PbGaI5 (P4/n) | DFT (r2SCAN) | m_h* along the heaviest direction: 3.67 m_0 | hole density-of-states effective mass: 2.37 m_0 | energy separation to the next band at the valence band maximum: 0.00 eV | minimum splitting between the top two valence bands near the VBM: 0.00 eV | limited conduction-band density-of-states mass: 1.92 m_0